DFT results

α-cristobalite SiO2(101) surface with 4.9 single silanol groups per nm², C atom (in C5H9N2, which has no bond to the surface; bonded to H and 2 N) of reacted 1,3-dimethylimidazol-2-ylidene (turned into C5H9N2 (with H from the slab, with no bond to the surface)), coverage 0.61 per nm² by r2SCAN+rVV10 (remark: other products may be lower) => bond length d(C-H) 1.09 Å, bond length d(C-N) 1.33 Å, vertical offset Δz from the highest non-H atom of the pre-adsorption surface 1.4 Å